First-principles data

DFT-r2SCAN predicts that Hf2Pd9Te (space group P4/mmm) has a volume-specific absorption cross-section σ_abs/V of a small sphere in H₂O (400–700 nm) of 9.4 μm²/μm³ and a volume-specific absorption cross-section σ_abs/V of a small sphere in H₂O (700–1350 nm) of 3.9 μm²/μm³.
r2SCAN+rVV10 shifted to the HSE06 gap gives trigonal Ag2NpSe3 (space group P31m) a theoretical absorption onset relative to the band gap of 0.03 eV, a direct absorption onset at α = 10 μm⁻¹ of 2.04 eV, a 589 nm absorption coefficient due to k-conserving transitions of 12 per μm and an ideal PCE at 0.5 μm absorber thickness (direct transitions only) of 28.3 %.